First-principles data

Ni(CH2CHCH2)Cp adsorbed on Al/Ni-terminated NiAl(110) precovered with 3.2 I per nm², 0.94 nm² cell by rev-vdW-DF2 → Bader charge on the adsorbate (net) 0.01 e, ΔΦ (after minus before adsorption) -0.45 eV, wavenumber of the stiffest harmonic adsorbate mode 3143 cm-1
BHOC(CF₃)(CHC(CF₃)(O)) adsorbed on the Ir(211) surface by rev-vdW-DF2 → Bader charge on the adsorbate (net) -0.41 e, adsorbate-induced work function change, one adsorbate per 1.82 nm² 0.21 eV, wavenumber of the stiffest harmonic adsorbate mode 3062 cm-1
HexSH adsorbed on Si(100)-(2×1), with one Cl on each dimer atom, not dissociated, surface concentration 0.85E14 cm-2 by r2SCAN+rVV10 → Bader charge on the adsorbate (net, positive for electron loss) 0.00 e, vacuum-level change caused by the adsorbate -0.21 eV
HfCp2Me2 adsorbed on Mo(110), with half a layer of O in threefold hollows (2×1), coverage 0.89 per nm², intact by r2SCAN+rVV10 (remark: at best metastable, as a reacted form is lower in r2SCAN+rVV10) → Bader charge on the adsorbate (net, positive for electron loss) 0.25 e, change in surface work function due to the adsorbate -1.95 eV
NH adsorbed on Si-terminated Mo3Si(110) by rev-vdW-DF2 → Bader charge on the adsorbate (net) -1.21 e, adsorbate-induced work function change, one adsorbate per 1.35 nm² -0.21 eV, wavenumber of the stiffest harmonic adsorbate mode 3437 cm-1
acetone adsorbed on W(110), with half a layer of O in threefold hollows (2×1), not dissociated, surface concentration 0.88E14 cm-2 by r2SCAN+rVV10 → Bader charge on the adsorbate (net, positive for electron loss) -0.03 e, change in surface work function due to the adsorbate -1.42 eV
C₂H₆ adsorbate on a bare β-Ga₂O₃(010) slab, not dissociated, surface concentration 0.73E14 cm-2 by r2SCAN+rVV10 (remark: the surface is metastable, as it has a lower form) → Bader charge on the adsorbate (net, positive for electron loss) 0.06 e, vacuum-level change caused by the adsorbate -0.52 eV
H₂ on the (0001) surface of ruthenium precovered with 13.8 hydrogen atoms per nm², periodic surface cell of 1.02 square nanometres by rev-vdW-DF2 → Bader charge on the adsorbate (net) -0.04 e, ΔΦ (after minus before adsorption) -0.19 eV, wavenumber of the stiffest harmonic adsorbate mode 2120 cm-1
EtI adsorbed on Co(0001), with a full layer of H in fcc hollows, coverage 1.19 per nm², intact by r2SCAN+rVV10 → Bader charge on the adsorbate (net, positive for electron loss) 0.01 e, change in surface work function due to the adsorbate -0.12 eV, absolute Hirshfeld spin moment of the adsorbate 0.01 Bohr magnetons
aniline adsorbed on bare GaN(10-10), coverage 1.01 per nm², intact by r2SCAN+rVV10 → Bader charge on the adsorbate (net, positive for electron loss) 0.12 e, vacuum-level change caused by the adsorbate -1.17 eV
HNEtMe adsorbed on amorphous SiO2 with 4.1 OH per nm², coverage 0.69 per nm², intact by r2SCAN+rVV10 (remark: one small patch, and a learned potential made the glass; the surface is metastable, as it has a lower form; at best metastable, as a reacted form is lower in r2SCAN+rVV10) → Bader charge on the adsorbate (net, positive for electron loss) 0.13 e, vacuum-level change caused by the adsorbate -0.33 eV
GaCl3 adsorbed on amorphous HfO2 with 6.7 OH per nm², coverage 0.84 per nm², intact by r2SCAN+rVV10 (remark: one small patch, and a learned potential made the glass; a bond of the surface opens) → Bader charge on the adsorbate (net, positive for electron loss) -0.15 e, vacuum-level change caused by the adsorbate 0.65 eV
MoCp(NH) adsorbed on Mo/N-terminated β-Mo2N(001) by rev-vdW-DF2 → Bader charge on the adsorbate (net) -0.37 e, adsorbate-induced work function change, one adsorbate per 1.08 nm² -0.52 eV, wavenumber of the stiffest harmonic adsorbate mode 3386 cm-1
TiCl₂ on the Si/Ti-terminated (0001) surface of Ti₅Si₃ by rev-vdW-DF2 (remark: the program warned about an electronic state; some starts fell apart, so it may be short-lived) → Bader charge on the adsorbate (net) -0.10 e, adsorbate-induced work function change, one adsorbate per 1.44 nm² 0.11 eV, wavenumber of the stiffest harmonic adsorbate mode 305 cm-1
adsorbed HCl on hydroxylated bixbyite-type In₂O₃(111), 3.4 bridging OH/nm², not dissociated, surface concentration 0.56E14 cm-2 by r2SCAN+rVV10 (remark: at best metastable, as a reacted form is lower in r2SCAN+rVV10) → Bader charge on the adsorbate (net, positive for electron loss) -0.01 e, vacuum-level change caused by the adsorbate -0.19 eV
AlMe3 adsorbed on hydroxylated hexagonal La2O3(0001), with 10.0 OH per nm², coverage 0.83 per nm², intact by r2SCAN+rVV10 (remark: one of several forms of this termination; the surface is metastable, as it has a lower form; a bond of the surface opens) → Bader charge on the adsorbate (net, positive for electron loss) 0.01 e, vacuum-level change caused by the adsorbate 0.88 eV